First-principles data

Calculations on the reaction Rh(acac)3* → Rh(CH3C(O)CHC(CH2)O)(acac)2* + H* on Rh(111) precovered with 5.1 H per nm² (1.57 nm² cell, acac: acetylacetonate) with r2SCAN+rVV10//rev-vdW-DF2 (remark: the same calculation in rev-vdW-DF2 missed its lab check on clean surfaces' barriers; the slab's lower magnetic state isn't used) yield an activation energy from the adsorbed reactant of 0.38 eV and a ΔE_TS relative to the clean surface (gas-phase reference for both) of 0.12 eV.
With optB88-vdW//rev-vdW-DF2, we obtain for the reaction CH3O* → CH3* + O* on Pt(111) (remark: the same calculation in rev-vdW-DF2 missed its lab check) an activation energy from the adsorbed reactant of 1.40 eV.
With rev-vdW-DF2, we obtain for Mo(NH2)(OH)* → MoO(NH2)* + H* on the Mo/N-terminated β-Mo2N(001) surface (remark: this method missed its lab check; the program warned about an electronic state) an activation energy from the adsorbed reactant of 0.77 eV.
With r2SCAN+rVV10//rev-vdW-DF2, we obtain for the reaction CH2CNHCH2* → CH2CNHCH* + H* on Co(0001) (remark: the same calculation in rev-vdW-DF2 missed its lab check) an activation energy from the adsorbed reactant of 0.46 eV.
With rev-vdW-DF2, we obtain for the surface reaction cyclo[CH(SiCl)CHCHCHCH]* → cyclo[CH(Si)CHCHCHCH]* + Cl* over the Si-terminated (10-12) plane of TaSi2 (remark: this method missed its lab check) an activation energy from the adsorbed reactant of 0.40 eV.
Calculations on the reaction Al(CH3CH(CH2)CH3)3I* → Al(CH3CH(CH2)CH3)2I* + CH3CH(CH2)CH3* on Al-terminated γ-TiAl(110) with rev-vdW-DF2 (remark: this method missed its lab check) yield an activation energy from the adsorbed reactant of 0.46 eV.
Calculations on the reaction cyclo[C(CH2CH3)CH2CH2CH2CH]* → cyclo[C(CH2CH3)CH2CH2CHCH]* + H* on Ni/Si-terminated NiSi(010) (axes b < a < c) with r2SCAN+rVV10//rev-vdW-DF2 (remark: the same calculation in rev-vdW-DF2 missed its lab check) yield an activation energy from the adsorbed reactant of 1.31 eV and a transition-state energy referenced to the vapour-phase reactant of -0.96 eV.
With r2SCAN+rVV10//rev-vdW-DF2, we obtain for the surface step AlH2(N(CH3)3)* → AlH2* + N(CH3)3* on the Al/Ni-terminated NiAl(110) surface (remark: the same calculation in rev-vdW-DF2 missed its lab check) an activation energy from the adsorbed reactant of 0.81 eV.
Calculations on the dissociation of adsorbed CH3NHC into adsorbed CH3NC and H on Ni(111) with RPBE//rev-vdW-DF2 yield an activation energy from the adsorbed reactant of 1.47 eV.
With rev-vdW-DF2, we obtain for the reaction CHCHCHC* → CHCHC* + CH* on Ru(0001) (remark: this method missed its lab check) an activation energy from the adsorbed reactant of 0.83 eV.
With r2SCAN+rVV10//rev-vdW-DF2, we obtain for dissociation of adsorbed CHOH into adsorbed HCO and an adsorbed H atom on Si-terminated IrSi(011) (axes b < a < c) (remark: the same calculation in rev-vdW-DF2 missed its lab check) an activation energy from the adsorbed reactant of 0.44 eV.
Calculations on *SiF2I2 → *SiFI2 + *F on C54-TiSi2(111) (Si-terminated) with r2SCAN+rVV10//rev-vdW-DF2 (remark: the same calculation in rev-vdW-DF2 missed its lab check; a lower path, on which other bonds change too, may exist; only an estimate, as no saddle converged) yield an activation energy from the adsorbed reactant of 0.99 eV and a transition-state energy referenced to the vapour-phase reactant of 0.51 eV.
Calculations on the dissociation of adsorbed CH2N into adsorbed HCN and H on Mo(110) with optB88-vdW//rev-vdW-DF2 (remark: the same calculation in rev-vdW-DF2 missed its lab check) yield an activation energy from the adsorbed reactant of 0.48 eV.
With optB88-vdW//rev-vdW-DF2, we obtain for the reaction CH* → C* + H* on Mo/Si-terminated tetragonal MoSi2(110) (remark: the same calculation in rev-vdW-DF2 missed its lab check) an activation energy from the adsorbed reactant of 1.67 eV.
Calculations on the reaction Al(N(CH3)2)2(MeCp)* → Al(N(CH3)2)2* + (MeCp)* on Al/Sc-terminated Al3Sc(111) with RPBE//rev-vdW-DF2 yield an activation energy from the adsorbed reactant of 0.21 eV and a transition-state energy referenced to the vapour-phase reactant of 0.11 eV.
Calculations on the decomposition of chemisorbed or physisorbed AlH3 to surface-bound AlH2 and H on Al/Rh-terminated RhAl(110) with r2SCAN+rVV10//rev-vdW-DF2 (remark: the same calculation in rev-vdW-DF2 missed its lab check) yield an activation energy from the adsorbed reactant of 0.03 eV and a transition-state energy referenced to the vapour-phase reactant of -3.69 eV.